| Crystal | Space group | Theory | Result |
|---|---|---|---|
| CsK2Ga9 | I-4m2, no. 119 | DFT-r2SCAN | average Bader volume per Cs atom 33.9 Å³; average Bader volume per K atom 22.0 Å³; average Bader volume per Ga atom 24.1 Å³ |
| TlAg2RuCl6 | R-3 | r²SCAN+rVV10 | thallium 6s occupation number per atom 1.9; band center ε_6s − E_VBM of occupied Tl states -4.33 eV; thallium 6p occupation number per atom 0.8; silver 4d occupation number per atom 9.9; band center ε_4d − E_VBM of occupied Ag states -2.38 eV; ruthenium 4d occupation number per atom 6.6 |